The (11-20) face of Ti3NbCN3 (R3m, No. 160) (4.5 Å film) was studied in DFT (PBEsol), where its surface energy σ equals 3.19 J/m².
The (11-20) face of Li2HCl (R-3m, No. 166) (5.0 Å film) was studied in PET-MAD-S 1.6 (machine-learned potential), where its surface energy σ equals 0.43 J/m².
The (11-20) face of InGa2As3 (P3m1, No. 156) (4.2 Å film) was studied in SevenNet-l3i5 (machine-learned potential), where its surface energy σ equals 0.40 J/m².
Within r2SCAN meta-GGA, the (110) surface of zinc-blende AlAs (F-43m) (6.1 Å film) (remark: doubtful: it includes the strain energy of another functional's geometry) is found to have a surface energy σ of 0.92 J/m².
Within r2SCAN meta-GGA, the (110) face of CsCl-type TlI (11.9 Å film) is found to have a surface energy σ of 0.13 J/m².
Within EAM (force field), the (10-10) surface of hcp Ru (P63/mmc) (14.1 Å film) is found to have a surface energy σ of 2.93 J/m².
Within DFT-LDA, the (11-20) face of CoAg (P-6m2, No. 187) (6.6 Å film) is found to have a surface energy σ of 1.43 J/m².
Within DFT-LDA, the (010) face of ordered Sn0.5Ge0.5O2 (Pmn21, No. 31) (9.3 Å film) is found to have a surface energy σ of 1.40 J/m².